Simulation summary

crystal  case  method  remark  total electron-impact ionization cross section at 8 eV [Å²]  total electron-impact ionization cross section at 10 eV [Å²]  total electron-impact ionization cross section at 12 eV [Å²]  total electron-impact ionization cross section at 15 eV [Å²]  total electron-impact ionization cross section at 20 eV [Å²]  total electron-impact ionization cross section at 30 eV [Å²]
gaseous Ta(NtBu)(NMe2)  name: (tert-butylimido)(dimethylamido)tantalum  binary-encounter-Bethe (BEB) theory on G0W0 levels//ωB97X-D3(BJ)  not checked against measurements  1.03  2.35  3.95  7.23  13.6  22.2
gaseous Nb(OMe)  name: methoxoniobium  binary-encounter-Bethe (BEB) theory on G0W0 levels//ωB97X-D3(BJ)  not checked against measurements  0.666  1.87  3.06  4.67  7.11  9.98
gaseous Sc(OH)2  name: dihydroxoscandium  binary-encounter-Bethe (BEB) theory on G0W0 levels//ωB97X-D3(BJ)  not checked against measurements  0.479  0.903  1.36  2.52  4.24  6.40
gaseous PbH  name: lead monohydride  binary-encounter-Bethe (BEB) theory on G0W0 levels//ωB97X-D3(BJ)  not checked against measurements; too low, as an outer core shell is left out  0.384  1.12  2.09  3.20  4.55  5.77
gaseous Fe(CO)4(NMe3)  name: tetracarbonyl(trimethylamine)iron  binary-encounter-Bethe (BEB) theory on G0W0 levels//ωB97X-D3(BJ)  not checked against measurements  0.136  0.743  1.44  2.82  7.92  16.5
gaseous Ni(C2H4)(CO)3  name: tricarbonyl(ethylene)nickel  binary-encounter-Bethe (BEB) theory on G0W0 levels//ωB97X-D3(BJ)  not checked against measurements  0.00568  0.442  1.03  2.06  5.16  10.7
gaseous NbOF  name: fluorooxoniobium  binary-encounter-Bethe (BEB) theory on G0W0 levels//ωB97X-D3(BJ)  not checked against measurements  0.00359  0.382  0.767  1.66  3.36  5.51
gaseous Co(CO)(NO)(PMe3)  name: carbonyl(nitrosyl)(trimethylphosphine)cobalt  binary-encounter-Bethe (BEB) theory on G0W0 levels//ωB97X-D3(BJ)  not checked against measurements; spin-contaminated  0.149  0.866  1.71  3.41  8.10  15.3